Simulation summary

## Pmmn Ag3Sn(100) on P63mc AlN(0001)B, fit 3
r2SCAN+rVV10 with HSE06 band edges results
remark: this method failed a lab check: a barrier's change between two metals on one substrate
n-SBH: 2.79 eV
p-SBH: 2.86 eV

## film of Ni(111) on hexagonal Co(0001)
r2SCAN+rVV10 results
work of separation: 5.03 J/m^2
minimum distance across the interface d_min: 2.46 angstrom
ΔΦ (Ni relative to Co): -0.135 eV

## ZrRh3(100)/SrHfO3(010) interface
r2SCAN+rVV10 with HSE06 band edges results
remark: this method failed a lab check: a barrier's change between two metals on one substrate
n-SBH: 2.28 eV
p-SBH: 3.46 eV

## Lu on InAs(001)
r2SCAN with HSE06 band edges results
remark: this method failed a lab check: a barrier's change between two contacts on one III–V crystal; this method failed a lab check: a barrier's change between two nitrides or other such compounds on Si or Ge
n-SBH: -0.692 eV
p-SBH: 0.942 eV